Computed values

GaN(0001) with 7.6 × 10¹⁴ HCl/cm² adsorbed on an initial termination of 75% Ga–OH and 25% Ga–H$_{2}$O, 1.05 nm² slab cell by r2SCAN+rVV10 (remark: a rebuilt layer, which a real surface needn't reach; the polar slab has an unscreened field; the starting surface has a lower form) -> mean net Bader charge before modification, lifted surface Ga atoms bonded to 2 added Cl atoms 1.74 e, mean Bader charge after the modification, lifted surface Ga bonded to 2 Cl of the added atoms 1.94 e
amorphous In-Ga mixed oxide with a molar In-to-Ga ratio of 1:1, O atom (bonded to 1 In and 2 Ga; 3.26 Å from the defect) at an O vacancy (charge +2; the missing O was bonded to 1 In and 2 Ga; nearest metals In at 2.4 Å, Ga at 2.9 Å, In at 3.3 Å, Ga at 3.4 Å and Ga at 3.5 Å) by r2SCAN (remark: not checked against measurements; a learned potential made the glass; includes a lasting rearrangement of the glass; without the cell's charged background, about 0.2 eV higher per unit of positive charge; with the core hole its sign may differ) -> initial-state contribution to the O 1s binding energy shift from the average over O atoms in the defect-free film -0.16 eV, O 1s BE shift (initial state only, same atom, defective minus pristine) -0.18 eV
α-cristobalite SiO$_{2}$(101) with a single-silanol density of 4.9 nm⁻², band of the symmetric N-C stretch of CH3 bonded to N (mixed with the torsion of OH bonded to Si; Si-O stretch of OH bonded to Si; the lower in wavenumber of 2 such; one mode per cell) at the reacting site after the step O-H* + SiMe2(NMe2)2 → O-SiMe(NMe2)2* + CH4, 1.6 nm² per periodic cell by r2SCAN+rVV10 (remark: the product may have lower forms) -> mean bond length ⟨r⟩ of the stretching bonds 1.467 Å, longitudinal Cartesian force constant between the bonded atoms 19.0 eV/Å², contribution of the assigned motion to the band 41 %
the reactant complex of the gas-phase protolysis Ta(NH2)3Cl2 + NH3 → Ta(NH2)4Cl + HCl, singlet by ωB97X-D3(BJ) -> relative entropy at 298 K and 1 bar (vs. separated reactants) -139.6 J/(mol K), Σq_Hirshfeld (atoms of reactant 1) -0.25 e
interstitial oxygen in amorphous indium gallium oxide (In:Ga = 1:5), site where the defect resides as a peroxide in charge state 0, first O coordinated by Ga (2.00, 2.02 Å), second O by Ga (1.86 Å) and In (2.52 Å), Fermi level at the conduction band minimum, relative to ½O$_{2}$ by HSE06 (relaxed in HSE06) (remark: a learned potential made the glass; not checked against measurements, and a related check on crystals missed; one site in one model; includes a lasting rearrangement of the glass) -> E^f (q = -1) 0.18 eV, E^f (q = -2) -1.71 eV
h-BN (No. 194), defect pair of substitutional beryllium on the boron site and interstitial hydrogen, at the measured lattice, charge 0, atom: Be with 3 N at 1.53 to 1.65 Å, part of the defect by r2SCAN ΔSCF (remark: such values missed their lab check, which had only other elements) -> Be 1s core-level shift with respect to Be_B in the -1 charge state 2.13 eV
diamond (C), defect pair of a substitutional magnesium atom and interstitial hydrogen, net magnetization 1 μB (q = 0), 0 μB (q = -1) by r2SCAN (remark: this method missed its lab check) -> ε(0/-) − E$_{v}$ 1.66 eV, E$_{c}$ − ε(0/-) 2.70 eV
β-Si$_{3}$N$_{4}$(0001) functionalized with 6.0 NH$_{2}$ and 6.0 NH per square nanometer, reaction N-Ta(NMe2)4* + NH3 + NH3 → N-Ta(NH2)(NMe2)3* + HNMe2 + NH3 (co-reactant's ligand exchange; following N-H* + Ta(NMe2)5 → N-Ta(NMe2)4* + HNMe2; the grafted Ta is bonded to one NH of the surface), A$_{cell}$ = 1.50 nm² by r2SCAN+rVV10 (remark: not checked against measurements) -> pre-reaction co-adsorption energy of both molecules, negative if bound -0.49 eV, reaction energy from separated reactants to separated products -0.03 eV, E(separated products) − E(separated reactants) at the best site found -0.17 eV, relative energy of the adsorbed product state before desorption (separated reactants = 0) -0.76 eV, desorption energy of both products into the gas phase 0.73 eV
AlN (No. 186), cleavage through a sheet of Si on Al sites in the (10-10) plane, wurtzite, 1.62 Si atoms/nm² (1 per 4 primitive surface cells), charge-neutral supercell, cleaved across an interlayer spacing of 1.79 Å, both faces terminated by Al and N by r2SCAN -> cohesive stress at a rigid separation of 0.25 Å 36.7 GPa, cohesive stress at a rigid separation of 0.4 Å 41.1 GPa, cohesive stress at a rigid separation of 0.45 Å 40.3 GPa, cohesive stress at a rigid separation of 0.65 Å 36.4 GPa, cohesive stress at a rigid separation of 0.9 Å 29.7 GPa, cohesive stress at a rigid separation of 1.4 Å 16.5 GPa
perovskite-type CaTiO$_{3}$ in which 1 Ca are replaced by La and 1 Ca by K, per 8 formula units, lowest arrangement found, stress-free, space group R3, pseudocubic axes a ≤ b ≤ c, single domain at 0 K and fixed strain by PBEsol (remark: the same calculation in r2SCAN+rVV10 missed its lab check; the perovskite cell's tilts and polarity may come from its cation order; the cell is polar, so this may be a frozen ferroelectric's response; r2SCAN+rVV10 overestimates undoped CaTiO3's permittivity) -> minimum principal static relative permittivity 49.0, middle eigenvalue of the static dielectric tensor 143, static dielectric constant κ along the highest-permittivity principal axis 143
SiH$_{2}$CH$_{3}$ adsorbed at 4.0 N(CH$_{3}$)$_{2}$ nm⁻² precoverage on the Si-terminated tetragonal MoSi$_{2}$(112) surface, slab cell with a surface area of 1.24 nm² by r2SCAN+rVV10//rev-vdW-DF2 (remark: the same calculation in rev-vdW-DF2 missed its lab check on clean surfaces) -> formation energy relative to CH$_{4}$(g), SiH$_{4}$(g) and H$_{2}$(g) -0.09 eV, weakening of adsorption relative to the clean surface (positive if weaker) 0.58 eV
amorphous phase of In-Ga-Zn-O with 4:2:3 cation stoichiometry, O atom (bonded to 1 In and 2 Zn; to 1 In, 1 Ga and 2 Zn without the defect; 2.81 Å from the defect) at an O vacancy holding one H (charge -1; as H on metal; the missing O was bonded to 1 In, 1 Ga and 1 Zn; nearest metals Ga at 1.8 Å, Zn at 2.5 Å, In at 2.6 Å, Zn at 3.0 Å and In at 3.5 Å) by r2SCAN (remark: such values missed their lab check; a learned potential made the glass; it may ionize in a larger cell; metals trap two of the electrons, and in HSE06 such forms are almost never as stable as charge +1) -> ¹⁷O C_Q 3.85 MHz, EFG asymmetry parameter η 0.79
HfSi$_{2}$ (No. 63), cleavage on the (100) plane, C49, lattice axes ordered c < a < b, cleavage plane through a shared atomic layer, 1 Hf and 1 Si per cell exposed on one side versus 1 Hf and 3 Si on the other by r2SCAN+rVV10 on r2SCAN geometries (remark: not checked against measurements; r2SCAN probably overstates the clean faces' magnetism; this cut was chosen for its relaxed work, and a flat one may break fewer bonds) -> ideal work of separation W$_{sep}$ to create two unrelaxed surfaces 4.90 J/m^2, maximum traction under rigid separation (estimated at the r2SCAN peak-traction opening) 27.8 GPa
beta-Ga$_{2}$O$_{3}$, defect pair of substitutional carbon on the oxygen site and substitutional iron on the gallium site, charge +3, spin 2, on the Ga site with 6 O at a mean 2.00 Å and the O site with 3 Ga at a mean 1.87 Å, about Cs symmetry, nucleus: C with 3 O at 1.29 Å and 1 Fe at 2.49 Å, part of the defect, 2.49 Å from the atom with the most spin by HSE06 -> isotropic ¹³C hyperfine coupling constant -0.68 MHz, anisotropic ¹³C HFC A$_{aniso}$ (A∥ = A$_{iso}$ + 2A_aniso) 0.95 MHz, Voronoi spin population of the atom -0.001 electrons, atomic s spin population ρ$_{s}$ (PAW sphere) -0.001 electrons, PAW-sphere p spin population of the atom -0.006 electrons
hydrolysis of the Si–C bond in Si(OH)$_{3}$-CH$_{2}$Si(OH)$_{3}$ (a cluster model of SiC or SiCO) by water in aqueous solution, 3 additional explicit water molecules, pure water, associative mechanism by r2SCAN-D4/SMD//B3LYP-D4 (remark: this method missed its lab check) -> maximum Gibbs energy rise from the reactants or any minimum to a later transition state at 25 °C 156.7 kJ/mol, base-10 logarithm of the per-bond Eyring rate (s⁻¹) in neat water at 25 °C -14.7
amorphous In-Zn mixed oxide with a molar In-to-Zn ratio of 2:1, O atom (neighbours Zn at 1.96 Å (which has 4 O), In at 2.10 Å (6 O), In at 2.22 Å (5 O); 2.36 Å from the defect) at an O vacancy with one H 4.4 Å away (charge -1; as H on metal; the missing O was bonded to 2 In and 2 Zn; the metals nearest to the vacant site are In at 1.8 Å, In at 2.0 Å, Zn at 2.2 Å, Zn at 3.2 Å and In at 3.5 Å) by LAK ΔSCF on r2SCAN geometries (remark: not checked against measurements; a learned potential made the glass; the structure isn't a minimum in HSE06; it may ionize in a larger cell; metals trap two of the electrons, and in HSE06 such forms are almost never as stable as charge +1; without the cell's charged background, about 0.2 eV higher per unit of positive charge) -> E$_{B}$(O 1s) − ⟨E$_{B}$(O 1s, defect-free film)⟩ -1.14 eV
Si$_{0.5}$Ge$_{0.5}$(100) surface with OH bound to the Si atom and H to the Ge atom of each dimer, on alternating sides of the row, surface O atom (bonded to H and Si, and to Hf of the adsorbate; donating an H bond to O; 0.2 Å above the adsorbate-free surface's top heavy atom) beside intact adsorbed Hf(NMe2)4, adsorbed at a surface density of 0.82 × 10¹⁴ per cm² by r2SCAN on r2SCAN+rVV10 geometries (remark: one random arrangement of the alloy; at best metastable, as a reacted form is lower) -> ground-state partial charge on O from Bader analysis -1.46 e, Bader charge of O with the core hole (hole charge included) -0.93 e
near-interface C_Si defect in SiO$_{2}$/4H-SiC(11$\bar{2}$0), 0.6 Å deep in the a-SiO$_{2}$ layer measured from interface 2, bonded to 1 C and 3 O by HSE06 (remark: one site in one model; shallow levels aren't counted; involves a charge that breaks a bond of the interface's own; its depth differs with its charge) -> favored charge state with the Fermi energy at the 4H-SiC VBM 2 e, thermodynamically stable charge state with the Fermi level at the 4H-SiC CBM -2 e
outward diffusion of N at the ferromagnetic Ni(111) surface, the most weakly bound atom of an adsorbed layer of 4.2 N atoms/nm² (2 per cell), with the others left on the surface, from its most stable site up to 2.15 Å deep to that on the surface by r2SCAN+rVV10 on rescaled rev-vdW-DF2 geometries (remark: not checked against measurements; the saddle leads to a state with another adatom moved) -> zero-point-exclusive overall barrier height 0.42 eV
ZrHfO$_{4}$ (No. 7), defect pair of substitutional scandium on the hafnium site and interstitial hydrogen, ferroelectric orthorhombic phase with alternating (001) planes of Hf and Zr, q = -2 by r2SCAN (remark: such values missed their lab check, which had only other elements; the frozen core may make Hf's shifts 10 to 20% too large) -> ΔE$_{B}$(Hf 4f) w.r.t. perfect bulk (initial-state approx., 1 atom, 2.6 Å from defect center) -0.28 eV, ΔE$_{B}$(Hf 4f) w.r.t. perfect bulk (initial-state approx., 1 atom, 3.8 Å from defect center) -0.20 eV
Si$_{3}$Ge (P-4m2) with a substitutional Tl concentration of 7.5×10²⁰/cm³ (2.08% of Si lattice sites), long-range-ordered alloy, q = 0 dopant with periodic images, nearest neighbors 2 Si and 2 Ge, r2SCAN lattice of the undoped host, site point group mm2, no SOC by r2SCAN (remark: not checked against measurements; another form is close in energy, and other methods may prefer it) -> Fermi-surface spectral weight of the unfolded band 65 %, thallium admixture in the band at the Fermi energy 9.5 %, site-projected band weight at the Fermi surface (replaced atom, before doping) 1.4 %
4H-SiC (P63mc), F on C's site next to Ti on Si's site, 4H polytype, charge 0, C1 but nearly Cs symmetry by r2SCAN -> F-Si bond distance at the defect site 1.614 Å, net integrated spin magnetization 1 Bohr magnetons
Zr (No. 194), under (10$\bar{1}$0)[$\bar{1}$2$\bar{1}$0] shear, all other stress components relaxed by RPBE -> shear stress (true) at 8.8% applied shear strain 2.32 GPa, shear stress (true) at 10.5% applied shear strain 1.89 GPa
protonolysis reaction W(OH)Cl4(g) + H2O(g) → W(OH)2Cl3(g) + HCl(g) by transition-state theory with Eckart tunneling on ωB97M-V//ωB97X-D3(BJ) (remark: this method missed its lab check on rates; strong spin-orbit coupling is left out) -> log10(k$_{∞}$/k$_{coll}$) at 100 °C -4.8, log10(k$_{∞}$/k$_{coll}$) at 200 °C -4.8, log10(k$_{∞}$/k$_{coll}$) at 300 °C -4.7, log10(k$_{∞}$/k$_{coll}$) at 400 °C -4.7